First-principles data

amorphous SiO2 with a methylated surface, used as a model of SiOCH, having 2.8 Si-CH3 and 1.4 OH per square nanometer, reaction O-H* + AlEt3 → O-AlEt2* + C2H6 (AlEt3 = triethylaluminium) at a full inhibitor layer of (dimethylamino)trimethylsilane (bound by SiMe3(NMe2) + H* → SiC3H9* + C2H7N; 0.7 per nm²), 10 Pa gas pressure, 1.45 nm² cell / transition-state theory on HSE06-D3(BJ)//r²SCAN+rVV10 (remark: not checked against measurements; one patch of a glass that a learned potential made; the slab may have a lower form; with estimated vibrations) / log₁₀ of the net reaction rate per surface site (s⁻¹) at 150 °C, side reactions ignored -8.4 / log₁₀ of the net reaction rate per surface site (s⁻¹) at 250 °C, side reactions ignored -7.2 / log₁₀ of the net reaction rate per surface site (s⁻¹) at 350 °C, side reactions ignored -6.4